Simulation summary

DFT (r2SCAN) gives CoP2O6 (space group P-31m) (remark: not the ground state) a density ρ of 4.634 g/cm^3, an average nearest-neighbor distance of 1.745 Å, a length of lattice vector a of 4.483 Å, a c lattice constant of 4.465 Å and a mean P-site bond distance (CN = 6) of 1.699 Å.
DFT (PBEsol) gives lutetium orthoaluminate (LuAlO3) (space group R-3c) a density ρ of 8.405 g/cm^3, an average nearest-neighbor distance of 1.944 Å, a length of lattice vector a of 5.231 Å, a c lattice constant of 12.50 Å and a mean Lu-site bond distance (CN = 3) of 2.178 Å. In the lab, LuAlO3 (perovskite, Pnma) shows a density of 8.34 g/cm³ (single crystal).
DFT (PBEsol) gives In5Zn (space group C2/m) a density ρ of 7.426 g/cm^3, an average nearest-neighbor distance of 3.176 Å, a length of lattice vector a of 5.591 Å, a lattice parameter b of 9.648 Å, a c lattice constant of 5.636 Å and a β (conventional cell) of 109.8 degrees.
DFT (r2SCAN) predicts that CaTaVO6 (space group Cm) has a density ρ of 5.218 g/cm^3, an average nearest-neighbor distance of 1.860 Å, a length of lattice vector a of 9.632 Å, a lattice parameter b of 3.729 Å, a c lattice constant of 7.181 Å and a β (conventional cell) of 114.8 degrees.
DFT (r2SCAN) gives SrTe2 (space group I4/mcm) a density ρ of 5.379 g/cm^3, an average nearest-neighbor distance of 3.017 Å, a length of lattice vector a of 7.068 Å, a c lattice constant of 8.475 Å and a mean Sr-site bond distance (CN = 8) of 3.456 Å.
DFT (r2SCAN) gives Au3TaSe2Te2 (space group Cmm2) a density ρ of 8.333 g/cm^3, an average nearest-neighbor distance of 2.581 Å, a length of lattice vector a of 8.556 Å, a lattice parameter b of 8.944 Å, a c lattice constant of 6.172 Å and a mean Au-site bond distance (CN = 4) of 2.661 Å.
DFT (PBEsol) predicts that Ru2CuPtO8 (space group Immm) has a density ρ of 7.883 g/cm^3, an average nearest-neighbor distance of 1.920 Å, a length of lattice vector a of 6.196 Å, a lattice parameter b of 6.269 Å, a c lattice constant of 6.387 Å and a mean Cu-site bond distance (CN = 6) of 2.002 Å.
DFT (r2SCAN) predicts that HfPd3Zn2 (space group P4/mmm) has a density ρ of 11.21 g/cm^3, an average nearest-neighbor distance of 2.706 Å, a length of lattice vector a of 3.298 Å, a c lattice constant of 8.559 Å and a mean Hf-site bond distance (CN = 12) of 2.893 Å.
DFT (PBEsol) gives Sn2Zn4SeTe5 (space group P3m1) a density ρ of 6.874 g/cm^3, an average nearest-neighbor distance of 2.860 Å, a length of lattice vector a of 4.096 Å, a c lattice constant of 20.21 Å and a mean Zn-site bond distance (CN = 6) of 2.843 Å.
DFT (r2SCAN) gives Y2PdGa (space group Amm2) a density ρ of 6.363 g/cm^3, an average nearest-neighbor distance of 2.894 Å, a length of lattice vector a of 4.457 Å, a lattice parameter b of 3.772 Å, a c lattice constant of 10.99 Å and a mean Ga-site bond distance (CN = 9) of 2.973 Å.
DFT (r2SCAN) predicts that CuZnAl4 (space group I4_1/amd) has a density ρ of 3.995 g/cm^3, an average nearest-neighbor distance of 2.498 Å, a length of lattice vector a of 5.813 Å, a c lattice constant of 11.65 Å and a mean Cu-site bond distance (CN = 8) of 2.488 Å.
DFT (r2SCAN) predicts that Pb3ZnS4 (space group Amm2) has a density ρ of 6.858 g/cm^3, an average nearest-neighbor distance of 2.591 Å, a length of lattice vector a of 8.279 Å, a lattice parameter b of 3.952 Å, a c lattice constant of 12.06 Å and an average distance from the Zn site to its first coordination shell of 2.313 Å.
DFT (r2SCAN) gives CaRh3InGe (space group P-6m2) a density ρ of 8.001 g/cm^3, an average nearest-neighbor distance of 2.650 Å, a length of lattice vector a of 5.781 Å, a c lattice constant of 3.845 Å and a mean In-site bond distance (CN = 6) of 2.603 Å.
DFT (r2SCAN) predicts that NaSrSCl (space group R3m) has a density ρ of 2.833 g/cm^3, an average nearest-neighbor distance of 2.910 Å, a length of lattice vector a of 4.249 Å, a c lattice constant of 20.03 Å and a mean Na-site bond distance (CN = 6) of 2.974 Å.
DFT (r2SCAN) gives calcium monoselenide (CaSe) (space group P6_3/mmc) a density ρ of 3.735 g/cm^3, an average nearest-neighbor distance of 2.982 Å, a length of lattice vector a of 4.130 Å, a c lattice constant of 7.165 Å and a mean Ca-site bond distance (CN = 6) of 2.982 Å. Experiment gives CaSe (cubic, Fm-3m) a density of 3.8 g/cm³ (298 K).
DFT (PBEsol) gives TaCu2In (space group Fm-3m) a density ρ of 11.67 g/cm^3, an average nearest-neighbor distance of 2.694 Å, a length of lattice vector a of 6.220 Å and a mean Cu-site bond distance (CN = 8) of 2.694 Å.
DFT (r2SCAN) predicts that Mo2PtNi (space group Pmmm) has a density ρ of 13.11 g/cm^3, an average nearest-neighbor distance of 2.574 Å, a length of lattice vector a of 2.670 Å, a lattice parameter b of 3.983 Å, a c lattice constant of 5.310 Å and a mean Pt-site bond distance (CN = 12) of 2.741 Å.
DFT (r2SCAN) predicts that NbRh3In2 (space group P4/mmm) has a density ρ of 10.78 g/cm^3, an average nearest-neighbor distance of 2.769 Å, a length of lattice vector a of 3.009 Å, a c lattice constant of 10.74 Å and a mean In-site bond distance (CN = 8) of 2.787 Å.
hybrid DFT (HSE06) gives ZnSiO3 (space group Amm2) a density ρ of 3.593 g/cm^3, an average nearest-neighbor distance of 1.696 Å, a length of lattice vector a of 2.882 Å, a lattice parameter b of 5.420 Å, a c lattice constant of 8.371 Å and a mean Si-site bond distance (CN = 4) of 1.648 Å. Experiment gives ZnSiO3 (amorphous) a density of 3.86 g/cm³ (glass).
DFT (r2SCAN) gives InGa3N4 (space group P-43m) (+2% uniaxial strain along [110]) a density ρ of 6.300 g/cm^3, an average nearest-neighbor distance of 1.990 Å, a shortest Ga–neighbor distance in the first coordination shell of 1.970 Å, a first-shell Ga bond distance (max.) of 1.983 Å and an average Poisson strain of -0.567 %.
hybrid DFT (HSE06) predicts that CuAgCdGeS3Se (space group P1) has a density ρ of 4.933 g/cm^3, an average nearest-neighbor distance of 2.345 Å, a length of lattice vector a of 5.659 Å, a lattice parameter b of 5.688 Å, a c lattice constant of 6.821 Å and a mean separation ⟨d⟩ between silver and its 4 closest neighbors of 2.568 Å.
DFT (r2SCAN) predicts that CaCdSe2 (space group R-3m) has a density ρ of 5.221 g/cm^3, an average nearest-neighbor distance of 2.890 Å, a length of lattice vector a of 4.141 Å, a c lattice constant of 19.94 Å and a mean Cd-site bond distance (CN = 6) of 2.868 Å.
DFT (r2SCAN) predicts that SbTe3Se2 (space group Pm) has a density ρ of 5.967 g/cm^3, an average nearest-neighbor distance of 2.734 Å, a length of lattice vector a of 5.494 Å, a lattice parameter b of 4.139 Å, a c lattice constant of 8.122 Å and a β (conventional cell) of 93.45 degrees.
DFT (r2SCAN) predicts that KBeN (space group Cmce) has a density ρ of 2.535 g/cm^3, an average nearest-neighbor distance of 2.052 Å, a length of lattice vector a of 9.798 Å, a lattice parameter b of 5.761 Å, a c lattice constant of 5.766 Å and a mean K-site bond distance (CN = 11) of 2.928 Å.
DFT (r2SCAN) gives NbW3 (space group Immm) a density ρ of 16.33 g/cm^3, an average nearest-neighbor distance of 2.757 Å, a length of lattice vector a of 3.196 Å, a lattice parameter b of 4.524 Å, a c lattice constant of 9.061 Å and a shortest distance between tungsten and a neighbouring atom of 2.753 Å.
DFT (r2SCAN) gives PbSi5 (space group Imm2) a density ρ of 4.234 g/cm^3, an average nearest-neighbor distance of 2.396 Å, a length of lattice vector a of 3.991 Å, a lattice parameter b of 11.99 Å, a c lattice constant of 5.698 Å and a mean Pb-site bond distance (CN = 4) of 2.637 Å.
DFT (r2SCAN) predicts that Sr2ScNbO6 (space group Fm-3m) has a density ρ of 5.125 g/cm^3, an average nearest-neighbor distance of 2.163 Å, a length of lattice vector a of 8.094 Å and a mean Sc-site bond distance (CN = 6) of 2.070 Å.
DFT (r2SCAN) predicts that Hf5GeN8 (space group R-3m) has a density ρ of 10.03 g/cm^3, an average nearest-neighbor distance of 2.085 Å, a length of lattice vector a of 6.385 Å, a c lattice constant of 15.16 Å, a mean separation ⟨d⟩ between germanium and its 4 closest neighbors of 2.099 Å and a mean separation ⟨d⟩ between hafnium and its 4 closest neighbors of 2.135 Å.
DFT (r2SCAN) gives Rb2CaCdAs2 (space group P-4m2) a density ρ of 4.139 g/cm^3, an average nearest-neighbor distance of 3.141 Å, a length of lattice vector a of 4.818 Å, a c lattice constant of 8.180 Å and a mean Ca-site bond distance (CN = 4) of 2.889 Å.
DFT (r2SCAN) predicts that Ba2BiBr (space group C2/m) has a density ρ of 5.356 g/cm^3, an average nearest-neighbor distance of 3.496 Å and a mean separation ⟨d⟩ between bismuth and its 6 closest neighbors of 3.466 Å.
hybrid DFT (HSE06) predicts that Zn2OS (space group Pmmn) has a density ρ of 5.447 g/cm^3, an average nearest-neighbor distance of 2.102 Å, a length of lattice vector a of 3.552 Å, a lattice parameter b of 4.052 Å, a c lattice constant of 7.576 Å and a mean nearest-neighbour (NN) separation for zinc of 2.025 Å.
r²SCAN+D3(BJ) predicts that VSnS2Te2 (space group P3m1) has a density ρ of 5.474 g/cm^3, an average nearest-neighbor distance of 2.642 Å, a length of lattice vector a of 3.654 Å, a c lattice constant of 12.83 Å and a mean V-site bond distance (CN = 6) of 2.715 Å.